| formula | case | method | remark | result |
|---|---|---|---|---|
| bare Ru(0001) | surface Ru atom (bonded to 9 Ru, and to Cl of the adsorbate; level with the adsorbate-free surface's top heavy atom; one of 3 alike) beside reacted SiCl2 (split into ClSi (on Ru) and Cl (on Ru)), coverage 0.99 per nm² | PBEsol ΔSCF on r²SCAN+rVV10 geometries | its lab check passed, but had no case like this; other products may be lower | core-level Ru 3d5/2 binding energy (from the Fermi level, calibrated to one measured line) 279.78 eV; core-level Ru 3d5/2 binding-energy shift (relative to the substrate's own line) -0.21 eV |
| bare RuAl(110) surface | surface Ru atom (bonded to H, 6 Al and 4 Ru; level with the adsorbate-free surface's top heavy atom; one of 2 alike) beside reacted GeH4 (split into GeH2 (on Ru) and 2 × H (on Ru)), adsorbate coverage of 1.00 per nm² | RPBE ΔSCF on r²SCAN+rVV10 geometries | its lab check passed, but had no case like this; its calibration, in a metal, may not carry over; other products may be lower | core-level Ru 3d5/2 binding energy (from the Fermi level, calibrated to one measured line) 278.68 eV |